Relaxed structures from a DFT study of the ligand transfer F* + Zn(C2H5)2 → C2H5* + ZnF(C2H5), which hands C2H5 to a top Al atom (originally bonded to 6 F) on α-AlF3(01-12) at its sixfold site

They can include metastable forms and reference structures, such as a clean host or a free molecule. Learned potentials proposed many of the starting structures, and made any amorphous part.

A slab (Al48C4F144H10Zn), relaxed in r2SCAN+rVV10 with the first 56 atoms held:
207
Lattice="13.872 0 0 0.5614 13.8607 0 0 0 27.5" pbc="T T F"
F 6.68 0.451 6
F 13.616 0.451 6.001
F 3.353 3.916 6
F 10.285 3.914 6.001
F 6.958 7.379 6.001
F 13.898 7.383 6
F 3.633 10.847 6
F 10.57 10.849 6
F 1.965 0.369 7.363
F 8.901 0.369 7.363
F 3.991 1.794 7.396
F 10.927 1.794 7.397
F 5.574 3.834 7.363
F 12.509 3.834 7.362
F 0.663 5.26 7.395
F 7.6 5.259 7.396
F 2.246 7.3 7.363
F 9.181 7.299 7.362
F 4.272 8.725 7.396
F 11.207 8.725 7.395
F 5.854 10.765 7.363
F 12.791 10.765 7.363
F 0.944 12.19 7.396
F 7.88 12.19 7.396
Al 0.153 0.141 7.579
Al 7.089 0.141 7.579
Al 3.762 3.606 7.579
Al 10.697 3.606 7.58
Al 0.434 7.072 7.579
Al 7.37 7.071 7.579
Al 4.042 10.536 7.579
Al 10.978 10.537 7.579
Al 3.605 0.18 7.966
Al 10.541 0.18 7.967
Al 0.277 3.646 7.966
Al 7.214 3.645 7.967
Al 3.886 7.111 7.966
Al 10.822 7.111 7.965
Al 0.559 10.576 7.966
Al 7.494 10.576 7.966
F 6.93 1.913 8.076
F 13.866 1.913 8.076
F 2.002 3.298 8.083
F 8.938 3.297 8.086
F 3.603 5.378 8.076
F 10.539 5.378 8.075
F 5.611 6.763 8.085
F 12.546 6.763 8.082
F 7.211 8.843 8.075
F 14.147 8.843 8.077
F 2.283 10.227 8.084
F 9.219 10.228 8.083
F 3.883 12.308 8.076
F 10.819 12.308 8.077
F 5.891 13.693 8.084
F 12.827 13.693 8.084
F 4.141 3.338 9.422
F 11.075 3.34 9.419
F 0.814 6.799 9.418
F 7.747 6.806 9.423
F 4.424 10.268 9.42
F 11.343 10.285 9.449
F 1.085 13.743 9.441
F 8.028 13.737 9.423
F 3.297 0.604 9.616
F 10.236 0.593 9.618
F 6.895 4.072 9.614
F 13.831 4.062 9.613
F 3.572 7.535 9.615
F 10.507 7.529 9.614
F 7.196 11.002 9.617
F 14.119 11 9.612
F 5.457 0.603 10.881
F 12.399 0.597 10.909
F 0.664 2.01 10.914
F 7.6 2.02 10.881
F 2.128 4.062 10.863
F 9.059 4.07 10.873
F 4.274 5.481 10.881
F 11.21 5.478 10.879
F 5.737 7.53 10.878
F 12.673 7.524 10.875
F 0.96 8.938 10.867
F 7.887 8.948 10.883
F 2.416 10.99 10.873
F 9.354 10.998 10.93
F 4.566 12.411 10.881
F 11.494 12.408 10.935
Al 7.208 0.279 11.14
Al 3.876 3.741 11.137
Al 10.812 3.743 11.134
Al 0.553 7.205 11.132
Al 7.49 7.209 11.139
Al 4.166 10.672 11.135
Al 0.277 0.266 11.179
Al 11.106 10.664 11.196
Al 0.413 3.745 11.343
Al 7.347 3.749 11.348
Al 4.023 7.21 11.348
Al 10.959 7.205 11.349
Al 0.701 10.666 11.339
Al 3.746 0.279 11.353
Al 10.679 0.284 11.352
Al 7.635 10.679 11.355
F 3.492 2.043 11.616
F 10.418 2.051 11.597
F 5.593 3.423 11.611
F 12.529 3.424 11.611
F 7.096 5.511 11.614
F 14.035 5.51 11.603
F 2.27 6.884 11.611
F 9.203 6.879 11.611
F 3.775 8.973 11.615
F 10.708 8.955 11.62
F 5.879 10.349 11.605
F 12.834 10.324 11.608
F 7.376 12.444 11.615
F 14.324 12.419 11.62
F 2.564 13.801 11.611
F 9.483 13.824 11.612
F 6.904 0.748 12.878
F 13.885 0.678 12.93
F 3.566 4.206 12.875
F 10.494 4.196 12.873
F 7.181 7.675 12.877
F 14.117 7.672 12.869
F 3.861 11.14 12.874
F 10.855 11.061 12.948
F 4.136 0.011 13.076
F 11.052 0.079 13.068
F 0.823 3.509 13.052
F 7.731 3.477 13.069
F 4.414 6.935 13.068
F 11.344 6.912 13.069
F 1.104 10.371 13.057
F 7.99 10.404 13.073
F 4.266 2.148 14.429
F 5.715 4.112 14.418
F 12.652 4.142 14.369
F 0.958 5.614 14.418
F 7.869 5.613 14.407
F 2.4 7.577 14.405
F 9.331 7.567 14.434
F 11.508 9.036 14.409
F 4.567 9.073 14.4
F 6.009 11.047 14.438
F 12.977 11.038 14.449
F 1.245 12.503 14.413
F 8.167 12.553 14.416
Al 7.306 0.425 14.527
F 2.135 0.643 14.452
F 9.043 0.692 14.463
F 11.211 2.162 14.494
Al 3.972 3.884 14.525
Al 10.914 3.894 14.521
Al 0.658 7.343 14.514
Al 7.587 7.35 14.526
Al 4.273 10.81 14.519
Al 0.394 0.391 14.633
Al 11.222 10.777 14.671
Al 3.887 0.397 14.921
Al 10.809 0.4 14.898
Al 0.541 3.873 14.878
Al 7.479 3.87 14.908
Al 4.164 7.331 14.903
Al 11.105 7.321 14.903
Al 0.859 10.771 14.868
Al 7.774 10.796 14.908
F 0.201 2.1 15.02
F 11.011 12.495 15.004
F 12.593 0.042 15.06
F 5.684 0.081 15.096
F 7.151 2.074 15.131
F 2.345 3.558 15.1
F 9.28 3.563 15.09
F 3.843 5.532 15.129
F 10.78 5.526 15.139
F 5.959 7.013 15.098
F 12.91 7.001 15.093
F 0.527 8.983 15.133
F 7.439 8.991 15.137
F 9.536 10.438 15.055
F 2.651 10.456 15.085
F 4.126 12.451 15.136
F 10.593 0.705 16.529
F 3.641 0.801 16.517
F 0.229 4.247 16.47
F 7.197 4.291 16.492
F 10.828 7.711 16.497
F 3.866 7.76 16.483
H 11.828 10.336 16.5
F 0.639 11.152 16.498
F 7.513 11.218 16.498
H 1.412 13.659 16.559
H 13.672 1.205 17.062
H 10.573 11.529 17.066
C 0.497 0.444 17.406
C 11.47 10.98 17.353
H 1.409 0.947 17.734
Zn 12.92 12.212 17.799
H 10.283 9.343 18.207
C 11.11 10 18.475
C 14.275 13.421 18.465
H 11.955 9.367 18.749
H 1.163 12.799 18.946
H 13.308 0.216 19.239
H 10.818 10.567 19.362

A slab (Al48C4F144H10Zn), relaxed in r2SCAN+rVV10 with the first 56 atoms held:
207
Lattice="13.872 0 0 0.5614 13.8607 0 0 0 27.5" pbc="T T F"
F 6.68 0.451 6
F 13.616 0.451 6.001
F 3.353 3.916 6
F 10.285 3.914 6.001
F 6.958 7.379 6.001
F 13.898 7.383 6
F 3.633 10.847 6
F 10.57 10.849 6
F 1.965 0.369 7.363
F 8.901 0.369 7.363
F 3.991 1.794 7.396
F 10.927 1.794 7.397
F 5.574 3.834 7.363
F 12.509 3.834 7.362
F 0.663 5.26 7.395
F 7.6 5.259 7.396
F 2.246 7.3 7.363
F 9.181 7.299 7.362
F 4.272 8.725 7.396
F 11.207 8.725 7.395
F 5.854 10.765 7.363
F 12.791 10.765 7.363
F 0.944 12.19 7.396
F 7.88 12.19 7.396
Al 0.153 0.141 7.579
Al 7.089 0.141 7.579
Al 3.762 3.606 7.579
Al 10.697 3.606 7.58
Al 0.434 7.072 7.579
Al 7.37 7.071 7.579
Al 4.042 10.536 7.579
Al 10.978 10.537 7.579
Al 3.605 0.18 7.966
Al 10.541 0.18 7.967
Al 0.277 3.646 7.966
Al 7.214 3.645 7.967
Al 3.886 7.111 7.966
Al 10.822 7.111 7.965
Al 0.559 10.576 7.966
Al 7.494 10.576 7.966
F 6.93 1.913 8.076
F 13.866 1.913 8.076
F 2.002 3.298 8.083
F 8.938 3.297 8.086
F 3.603 5.378 8.076
F 10.539 5.378 8.075
F 5.611 6.763 8.085
F 12.546 6.763 8.082
F 7.211 8.843 8.075
F 14.147 8.843 8.077
F 2.283 10.227 8.084
F 9.219 10.228 8.083
F 3.883 12.308 8.076
F 10.819 12.308 8.077
F 5.891 13.693 8.084
F 12.827 13.693 8.084
F 4.139 3.341 9.423
F 11.066 3.349 9.443
F 0.813 6.803 9.422
F 7.747 6.805 9.421
F 4.42 10.269 9.422
F 11.357 10.264 9.418
F 1.098 13.732 9.418
F 8.018 13.749 9.446
F 3.304 0.609 9.616
F 10.224 0.606 9.611
F 6.914 4.059 9.62
F 13.843 4.069 9.616
F 3.569 7.537 9.613
F 10.505 7.526 9.614
F 7.18 10.996 9.615
F 14.116 10.999 9.615
F 5.466 0.604 10.918
F 12.397 0.592 10.861
F 0.679 2.015 10.878
F 7.607 2.014 10.928
F 2.131 4.067 10.883
F 9.071 4.062 10.922
F 4.273 5.485 10.878
F 11.209 5.475 10.916
F 5.733 7.534 10.874
F 12.673 7.526 10.864
F 0.945 8.945 10.883
F 7.881 8.944 10.881
F 2.408 10.994 10.876
F 9.344 10.991 10.877
F 4.558 12.412 10.877
F 11.5 12.403 10.864
Al 0.276 0.277 11.131
Al 3.882 3.744 11.139
Al 0.549 7.205 11.137
Al 7.485 7.208 11.137
Al 4.161 10.674 11.138
Al 11.096 10.67 11.132
Al 7.216 0.272 11.189
Al 10.823 3.732 11.182
Al 3.747 0.282 11.35
Al 10.684 0.271 11.334
Al 4.02 7.213 11.348
Al 10.958 7.21 11.344
Al 0.695 10.675 11.349
Al 0.42 3.743 11.354
Al 7.351 3.748 11.359
Al 7.63 10.672 11.353
F 3.489 2.047 11.615
F 10.436 2.023 11.619
F 5.594 3.426 11.611
F 12.549 3.404 11.61
F 7.093 5.515 11.605
F 14.037 5.507 11.616
F 2.267 6.888 11.61
F 9.202 6.89 11.612
F 3.769 8.976 11.613
F 10.707 8.976 11.602
F 5.875 10.348 11.612
F 12.814 10.35 11.611
F 7.38 12.426 11.622
F 14.32 12.438 11.613
F 2.552 13.814 11.602
F 9.503 13.794 11.611
F 6.957 0.692 12.942
F 13.829 0.744 12.863
F 10.565 4.144 12.932
F 3.584 4.217 12.877
F 7.167 7.663 12.876
F 14.111 7.666 12.876
F 3.852 11.141 12.874
F 10.788 11.137 12.87
F 11.65 13.833 13.049
F 4.128 0.001 13.062
F 0.809 3.477 13.077
F 7.709 3.522 13.081
F 4.405 6.942 13.068
F 11.368 6.978 13.053
F 1.087 10.4 13.068
F 8.014 10.379 13.071
F 2.121 0.649 14.356
F 9.09 0.641 14.44
F 11.231 2.106 14.401
F 4.283 2.157 14.398
F 0.938 5.61 14.441
F 2.387 7.575 14.414
F 9.324 7.606 14.372
F 4.538 9.079 14.405
F 11.496 9.081 14.424
F 6.001 11.03 14.435
F 12.944 11.04 14.405
F 1.244 12.535 14.403
F 8.164 12.509 14.391
Al 0.39 0.411 14.503
Al 3.982 3.889 14.526
F 5.72 4.144 14.486
F 12.685 4.103 14.463
F 7.879 5.624 14.488
Al 0.645 7.347 14.526
Al 7.586 7.36 14.525
Al 4.257 10.817 14.524
Al 11.2 10.811 14.515
Al 7.333 0.39 14.649
Al 10.943 3.854 14.637
Al 3.875 0.406 14.887
Al 10.848 0.375 14.855
Al 0.565 3.854 14.926
Al 7.486 3.861 14.917
Al 4.151 7.336 14.906
Al 11.084 7.338 14.88
Al 0.835 10.795 14.905
Al 7.772 10.794 14.911
F 10.749 5.566 15.017
F 5.646 0.072 15.078
F 12.639 0.058 15.069
F 0.252 2.046 15.135
F 7.138 2.086 15.08
F 2.363 3.544 15.093
F 9.267 3.503 15.054
F 3.827 5.539 15.127
F 5.952 7.031 15.092
F 12.889 7.025 15.101
F 0.517 8.996 15.129
F 7.456 8.995 15.145
F 2.632 10.481 15.101
F 9.578 10.479 15.097
F 4.115 12.462 15.126
F 11.073 12.452 15.129
F 3.514 0.84 16.454
F 10.646 0.76 16.487
H 11.391 3.268 16.549
F 0.326 4.244 16.527
F 7.282 4.196 16.542
F 10.77 7.711 16.473
F 3.866 7.755 16.49
F 0.535 11.221 16.484
F 7.493 11.202 16.501
H 8.342 13.81 16.455
H 10.308 4.657 17.04
C 11.023 3.916 17.39
C 7.751 0.359 17.506
H 5.891 1.512 17.468
H 11.924 4.442 17.713
Zn 9.092 1.737 17.82
H 6.213 13.654 17.789
C 6.324 0.637 17.954
H 8.68 13.31 18
C 10.384 3.029 18.455
H 6.326 0.846 19.026
H 11.162 2.444 18.958
H 9.947 3.684 19.213

A slab (Al48C4F144H10Zn), relaxed in r2SCAN+rVV10 with the first 56 atoms held:
207
Lattice="13.872 0 0 0.5614 13.8607 0 0 0 27.5" pbc="T T F"
F 6.68 0.451 6
F 13.616 0.451 6.001
F 3.353 3.916 6
F 10.285 3.914 6.001
F 6.958 7.379 6.001
F 13.898 7.383 6
F 3.633 10.847 6
F 10.57 10.849 6
F 1.965 0.369 7.363
F 8.901 0.369 7.363
F 3.991 1.794 7.396
F 10.927 1.794 7.397
F 5.574 3.834 7.363
F 12.509 3.834 7.362
F 0.663 5.26 7.395
F 7.6 5.259 7.396
F 2.246 7.3 7.363
F 9.181 7.299 7.362
F 4.272 8.725 7.396
F 11.207 8.725 7.395
F 5.854 10.765 7.363
F 12.791 10.765 7.363
F 0.944 12.19 7.396
F 7.88 12.19 7.396
Al 0.153 0.141 7.579
Al 7.089 0.141 7.579
Al 3.762 3.606 7.579
Al 10.697 3.606 7.58
Al 0.434 7.072 7.579
Al 7.37 7.071 7.579
Al 4.042 10.536 7.579
Al 10.978 10.537 7.579
Al 3.605 0.18 7.966
Al 10.541 0.18 7.967
Al 0.277 3.646 7.966
Al 7.214 3.645 7.967
Al 3.886 7.111 7.966
Al 10.822 7.111 7.965
Al 0.559 10.576 7.966
Al 7.494 10.576 7.966
F 6.93 1.913 8.076
F 13.866 1.913 8.076
F 2.002 3.298 8.083
F 8.938 3.297 8.086
F 3.603 5.378 8.076
F 10.539 5.378 8.075
F 5.611 6.763 8.085
F 12.546 6.763 8.082
F 7.211 8.843 8.075
F 14.147 8.843 8.077
F 2.283 10.227 8.084
F 9.219 10.228 8.083
F 3.883 12.308 8.076
F 10.819 12.308 8.077
F 5.891 13.693 8.084
F 12.827 13.693 8.084
F 4.128 3.348 9.443
F 11.073 3.341 9.422
F 0.81 6.809 9.42
F 7.748 6.803 9.423
F 4.422 10.263 9.418
F 11.356 10.27 9.423
F 1.084 13.748 9.443
F 8.035 13.73 9.419
F 3.293 0.605 9.611
F 10.244 0.606 9.619
F 6.905 4.068 9.616
F 13.843 4.068 9.613
F 3.571 7.523 9.617
F 10.504 7.537 9.613
F 7.182 10.998 9.615
F 14.117 10.997 9.616
F 5.464 0.59 10.868
F 12.404 0.606 10.92
F 0.667 2.016 10.917
F 7.618 2.012 10.877
F 2.134 4.063 10.919
F 9.064 4.067 10.879
F 4.272 5.473 10.915
F 11.206 5.486 10.881
F 5.735 7.522 10.874
F 12.667 7.539 10.873
F 0.948 8.948 10.882
F 7.881 8.943 10.882
F 2.411 10.99 10.876
F 9.347 10.993 10.877
F 4.565 12.401 10.867
F 11.499 12.413 10.884
Al 7.217 0.274 11.133
Al 10.812 3.744 11.139
Al 0.548 7.213 11.136
Al 7.484 7.202 11.14
Al 4.162 10.666 11.132
Al 11.1 10.675 11.14
Al 0.283 0.273 11.185
Al 3.886 3.731 11.186
Al 3.75 0.269 11.335
Al 0.408 3.753 11.341
Al 10.956 7.215 11.349
Al 7.634 10.672 11.349
Al 10.687 0.283 11.357
Al 7.354 3.74 11.354
Al 4.019 7.204 11.352
Al 0.697 10.675 11.354
F 3.499 2.022 11.623
F 10.424 2.046 11.617
F 5.614 3.398 11.607
F 12.524 3.428 11.6
F 7.102 5.504 11.618
F 14.022 5.521 11.596
F 2.262 6.89 11.614
F 9.203 6.888 11.612
F 3.774 8.97 11.606
F 10.705 8.977 11.614
F 5.88 10.348 11.61
F 12.814 10.347 11.614
F 7.388 12.436 11.614
F 14.318 12.429 11.62
F 2.568 13.796 11.608
F 9.494 13.811 11.607
F 0.029 0.685 12.939
F 6.908 0.743 12.865
F 3.642 4.146 12.936
F 10.506 4.212 12.878
F 7.173 7.665 12.878
F 14.103 7.678 12.875
F 3.854 11.125 12.869
F 10.791 11.142 12.876
F 11.074 0.012 13.074
F 0.751 3.529 13.053
F 7.746 3.473 13.077
F 11.344 6.941 13.069
F 4.413 6.956 13.066
F 1.082 10.398 13.076
F 8.027 10.393 13.067
F 4.71 13.831 13.052
F 9.07 0.649 14.384
F 4.286 2.09 14.428
F 11.214 2.162 14.425
F 5.741 4.092 14.446
F 7.874 5.606 14.442
F 2.385 7.596 14.406
F 9.323 7.575 14.406
F 4.556 9.062 14.421
F 11.481 9.08 14.402
F 6.011 11.021 14.404
F 12.943 11.038 14.436
F 1.244 12.527 14.424
F 8.194 12.529 14.392
Al 7.339 0.405 14.504
F 2.163 0.651 14.473
Al 10.901 3.894 14.53
F 12.636 4.165 14.462
F 0.923 5.636 14.451
Al 7.581 7.343 14.527
Al 0.643 7.371 14.525
Al 4.266 10.789 14.513
Al 11.2 10.818 14.525
Al 0.405 0.408 14.647
Al 3.999 3.844 14.65
Al 3.927 0.35 14.864
Al 10.826 0.404 14.907
Al 0.527 3.883 14.873
Al 7.485 3.851 14.926
Al 4.149 7.319 14.901
Al 11.084 7.34 14.906
Al 0.841 10.805 14.921
Al 7.777 10.79 14.903
F 0.177 2.11 15.027
F 2.298 3.513 14.973
F 5.717 0.039 15.058
F 12.602 0.078 15.106
F 7.186 2.04 15.135
F 9.285 3.547 15.106
F 3.811 5.547 15.076
F 10.752 5.544 15.132
F 5.955 7.015 15.101
F 12.885 7.038 15.1
F 0.515 9.006 15.147
F 7.458 8.99 15.135
F 2.642 10.47 15.1
F 9.575 10.478 15.101
F 4.139 12.432 15.112
F 11.06 12.462 15.129
F 3.752 0.667 16.514
F 10.485 0.818 16.483
H 4.338 3.308 16.518
F 0.346 4.204 16.506
F 7.217 4.248 16.52
F 3.862 7.715 16.492
F 10.793 7.764 16.488
F 0.555 11.221 16.508
F 7.478 11.227 16.479
H 0.877 0.155 16.573
H 3.244 4.522 17.273
H 12.954 1.924 17.373
Zn 2.315 2.124 17.434
C 3.681 3.531 17.414
C 0.922 0.754 17.532
H 12.702 0.295 18.002
C 13.393 1.14 17.989
H 1.878 13.817 18.174
H 5.453 4.297 18.455
C 4.665 3.553 18.586
H 5.145 2.583 18.725
H 13.445 1.537 19.005
H 4.126 3.79 19.505
